We ran r2SCAN+rVV10 shifted to the HSE06 gap on triclinic C10H8N2O (P-1) and found that its calculated blueshift of the absorption onset from the bandgap is 0.06 eV, its E_onset (direct absorption, α = 10/μm) is 3.51 eV, its linear absorption coefficient (direct transitions, 589 nm) is 0.00 per μm and its η_max of an ideal 0.5 μm thick solar cell (direct transitions only) is 2.4 %.

When BiCuGe2O6 (C2/c) is calculated with r2SCAN shifted to the HSE06 gap with spin–orbit coupling, the calculated blueshift of the absorption onset from the bandgap is 0.04 eV, the E_onset (direct absorption, α = 10/μm) is 3.36 eV, the linear absorption coefficient (direct transitions, 589 nm) is 0.00 per μm and the η_max of an ideal 0.5 μm thick solar cell (direct transitions only) is 13.6 %.

When orthorhombic barium gallium telluride BaGa4Te7 (Pmn21) is calculated with r2SCAN+rVV10 shifted to the HSE06 gap, the calculated blueshift of the absorption onset from the bandgap is 0.29 eV, the E_onset (direct absorption, α = 10/μm) is 2.45 eV, the linear absorption coefficient (direct transitions, 589 nm) is 2.1 per μm and the η_max of an ideal 0.5 μm thick solar cell (direct transitions only) is 21.9 %.

When RbAmO2(CO3) (P63/mmc) is calculated with r2SCAN shifted to the HSE06 gap, the calculated blueshift of the absorption onset from the bandgap is 0.15 eV, the E_onset (direct absorption, α = 10/μm) is 2.59 eV, the linear absorption coefficient (direct transitions, 589 nm) is 0.00 per μm and the η_max of an ideal 0.5 μm thick solar cell (direct transitions only) is 9.4 %.